compound, symmetry, theory, volume [Å³ per atom]
monoclinic Lu2NSeF, C2/m, PET-MAD-S 1.6 (machine-learned potential), 17.4